DFT results

Crystal & Symmetry & Case & Functional & Remark & Result \\
\hline
loss of one N atom from adsorbed NH2N to the Cu(111) surface, leaving NH2* and N* & - & - & RPBE//rev-vdW-DF2 & not checked against measurements & reaction energy for separately adsorbed reactants and products 0.19 eV \\
amorphous Si3N4 with 4.3 NH2 and 4.3 NH per nm² & - & reaction N-H* + Ru(EtCp)(dmpd) → N-Ru(EtCp)* + Hdmpd (Ru(EtCp)(dmpd) = (2,4-dimethylpentadienyl)(ethylcyclopentadienyl)ruthenium), 1.16 nm² cell, gas at 10 Pa & transition-state theory on rev-vdW-DF2//r2SCAN+rVV10 & this method missed its lab check on sticking probabilities; crowded by its periodic images; its edge-sharing tetrahedra may be unusually reactive; one patch of a glass that a learned potential made; the saddle may be that of another motion; the slab has a lower form & Arrhenius parameter Ea for the rate constant from the adsorbed state at 250 °C 1.22 eV; log10(k/s⁻¹) from the adsorbed state at 250 °C 1.7; common logarithm of the rate coefficient for the reverse process (per second) at 250 °C 9.2; log10 of the site-normalized forward reaction rate in s⁻¹ at 250 °C, treating the reaction as irreversible -5.3 \\
Hf0.5Zr0.5O2 with the monoclinic P21/c structure and 3.12% cationic substitution by Si & - & stress-free, one quasi-random Zr16Hf15SiO64 cell & r2SCAN & not checked against measurements & one third of the trace of the optical dielectric tensor 4.66 \\
clean (110) surface of RuAl & - & Co atom (bonded to 5 C and Co, and to 2 Al and Ru of the surface) of intact adsorbed dicobalt hexacarbonyl tert-butylacetylene, coverage 1.00 per nm² & PBEsol ΔSCF on r2SCAN+rVV10 geometries & not checked against measurements; at best metastable, as a reacted form is lower; less sure for a transition metal in a compound & core-level Co 2p3/2 binding-energy shift (relative to Co bonded to 5 C and Co in gaseous CCTBA, after adding the adsorbate-free surface's work function) -2.92 eV \\
adsorbate-free Co (0001) facet & - & surface Co atom (bonded to 9 Co, and to I of the adsorbate; 0.1 Å above the adsorbate-free surface's top heavy atom; one of 3 alike) beside reacted EtI (split into C2H5 (on Co) and I (on Co)), coverage 1.19 per nm² & r2SCAN ΔSCF on r2SCAN+rVV10 geometries & its lab check passed, but had no case like this; other products may be lower; about the mean of a spin-split line & ΔBE(Co 2p3/2) vs. the substrate peak -0.15 eV; Co 2p3/2 XPS shift due to initial-state effects, measured from the substrate's own peak -0.18 eV; final-state relaxation term in BE(Co 2p3/2) − BE(substrate Co 2p3/2) 0.03 eV \\
antipolar orthorhombic (Pbca) ZrO2 with Ce on 6.25% of the cation sites, with the dopants filling adjacent cation planes in turn, normal to the polar phase's b axis & - & stress-free, Zr30Ce2O64 cell & r2SCAN+rVV10 & - & average AIM (Bader) charge of Ce 2.41 e; average AIM (Bader) charge of Zr 2.69 e; average AIM (Bader) charge of O -1.34 e \\
gas-phase dissociation AlH(SMe) → Al(SMe) + H & - & - & ωB97M-V//ωB97X-D3(BJ) & not checked against measurements & bond dissociation energy at 0 K 1.65 eV \\
MgO & Fm-3m & Fe_i center, charge +2, 4 unpaired electrons, no free-carrier scattering, 1e20 defects/cm³ & r2SCAN + T-matrix and Boltzmann transport & this method missed its lab check on dopants that give free carriers; the defect's scattering is probably a little low; leaves out scattering by the defect's spin or reorientation; rough, as an atom is too loosely held to be harmonic & average defect scattering rate of 2 THz phonons from the force-constant difference alone 280 ns⁻¹; average defect scattering rate of 3 THz phonons from the force-constant difference alone 350 ns⁻¹; average defect scattering rate of 4 THz phonons from the force-constant difference alone 240 ns⁻¹; average defect scattering rate of 6 THz phonons from the force-constant difference alone 260 ns⁻¹; average defect scattering rate of 8 THz phonons from the force-constant difference alone 240 ns⁻¹; average defect scattering rate of 12 THz phonons from the force-constant difference alone 300 ns⁻¹ \\
a-Ga-Zn-O (cation ratio Ga:Zn = 1:5) & - & O atom (bonded to 4 Zn; 3.01 Å from the defect) at an O vacancy (charge 0; the missing O was bonded to 4 Zn; nearest metals Zn at 1.5 Å, Zn at 1.7 Å, Zn at 2.0 Å, Zn at 2.1 Å and Zn at 2.8 Å) & r2SCAN & such values missed their lab check; a learned potential made the glass & ¹⁷O quadrupolar coupling constant C_Q 2.29 MHz; EFG asymmetry parameter η 0.42 \\
bulk solid In2O3 & Ia-3 & etch reaction 1/2 In2O3(s) + 3 Hdmae(g) → In(dmae)3(g) + 1.5 H2O(g) (dmae = 2-dimethylaminoethoxide) & rev-vdW-DF2//r2SCAN+rVV10 & only r2SCAN+rVV10 has a lab check's verdict & net reaction energy per atom removed 0.69 eV \\
Ru(0001) surface with a monolayer of hydrogen adsorbed at fcc hollow sites & - & P atom (bonded to 3 H, and to Ru of the surface) of intact adsorbed PH3, coverage 0.99 per nm² & r2SCAN ΔSCF on r2SCAN+rVV10 geometries & its lab check passed, but had no case like this & binding energy of the P 2p3/2 photoemission line (zero at the Fermi level, calibrated using one measured line) 131.10 eV \\
gas-phase reaction TeH(iBu) → TeH + iBu & - & - & a collision-limit estimate on ωB97M(2)//PBE0-D3(BJ) & not checked against measurements; spin-orbit coupling is treated only roughly & common logarithm of an upper bound on the high-pressure-limit rate constant in s⁻¹ at 200 °C -6.5; common logarithm of an upper bound on the high-pressure-limit rate constant in s⁻¹ at 300 °C -2.2; common logarithm of an upper bound on the high-pressure-limit rate constant in s⁻¹ at 400 °C 0.8 \\